Computed values

In the lab, Se2Ti (P-3m1) shows a = 3.548, c = 5.998 Å (CdI2 type) and a density of 5.26 g/cm³ (hexagonal). Within r2SCAN+D3(BJ), 1T-Se2Ti (space group P-3m1) is found to have a lattice parameter a of 3.537 Å, a lattice constant c of 6.028 Å, a density of 5.232 g/cm³, an average nearest-neighbor distance of 2.546 Å and a mean interlayer spacing ⟨d⟩ of 6.028 Å.